As3Be2Ge2P (No. 5), Zr substitutional on Ge
functional: the study of a defect in HSE06 (with r2SCAN's lattice and size correction)
defect's acceptor level by HSE06, above the valence-band top: 1.32 eV
defect's deepest level by HSE06, from the nearer band edge: 0.00 eV

Sc12ZrAl3 (P4/mmm)
functional: r2SCAN
formation energy: -0.2 eV per atom

Ba2InGaO5 (Imma)
functional: r2SCAN
electronic permittivity by r2SCAN: 3.96

As2Mg2Sr (No. 164)
functional: r2SCAN
density: 3.79 g/cm³
energy above competing phases: -125 meV/atom
cohesive energy: 3.35 eV/atom

ThTaGe2 (Pnma), (011) surface
functional: r2SCAN+rVV10
surface energy: 1.6 J/m²

hexagonal SrNiO3 (P63/mmc)
functional: r2SCAN+U+rVV10, without spin-orbit coupling, over all directions
electron effective mass: 1.63 electron masses

In32LaO72Sc15 (No. 143)
functional: HSE06
theoretical band gap: 4.0 eV

Mg16Zn8TeSe15S8 (P1)
functional: r2SCANh
volume: 24 Å³ per atom

GeRh5V2 (No. 55)
functional: r2SCAN
spin polarisation of the current, negative for the minority spin: 0.00 %
lowest plasma frequency of any direction: 1.63 eV
highest plasma frequency of any direction: 1.97 eV
resistivity times mean free path: 24.0 10⁻¹⁶ Ω m²
resistivity times mean free path, along the best axis: 20.1 10⁻¹⁶ Ω m²
resistivity times mean free path, along the worst axis: 28.0 10⁻¹⁶ Ω m²

CoPt2 (No. 141), double counting: fixed, kelvin: 600
functional: r2SCAN+DMFT at 600 K with a fixed double counting
magnetic ions' share of the states at the poorer edge of the gap by DMFT, taken as 0 if there is no gap or a wide band sets it: 0.00 %

Ti6GaC4 (Cmcm)
functional: r2SCAN
formation energy: -0.9 eV per atom

Sm3ErO6 (R-3)
functional: G0W0@r2SCAN
remark: 4f levels left out
theoretical band gap by G0W0: 6.05 eV

InSnSb (P3m1), (0001) surface
functional: RPBE
surface energy: 0.2 J/m²

Rh2VSn (I4/mmm)
functional: r2SCAN
theoretical band gap: 0.0 eV

Br3FeLa3 (No. 11)
functional: r2SCAN+rVV10
bulk modulus: 28 GPa

Pt5Se8 (No. 216), (211) slab
functional: r2SCAN
surface energy: 0.6 J/m²

Br48Sb15Y (No. 8)
functional: HSE06+D3
formation energy: -0.7 eV per atom

Ag16MoO32Si7Zn8 (No. 1)
functional: r2SCANh
volume: 13 Å³ per atom

Al3BaSi (No. 107), (110) slab
functional: r2SCAN
surface energy: 0.8 J/m²

Ge2O6Zr (No. 162)
functional: LDA
theoretical least direct gap: 3.76 eV

titanium diarsenide (No. 58), (211) slab
functional: r2SCAN
work function: 4.5 eV

Bi3InO6 (R-3)
functional: r2SCAN+rVV10
formation energy: -1.4 eV per atom

copper diphosphide (No. 14), (111) slab
functional: r2SCAN
surface energy: 0.8 J/m²

C2Hf3N (No. 164)
functional: r2SCAN+rVV10
bulk modulus: 261 GPa